DFT results

[PBEsol] niobium diboride, slab cut parallel to the (11-20) plane, approximately 9 Å thick, with Ta on the outermost Nb sites: ⟨d_NN⟩ = 1.980 Å, thickness between the outermost atoms = 7.739 Å, distance from a substituent to the closest unsubstituted atom of the slab = 2.360 Å
[MACE-MPA-0 (machine-learned potential)] BiRh2 [Fm-3m], Pb substituting for Bi, sublattice concentration 1/8: substitutional energy = 0.36 eV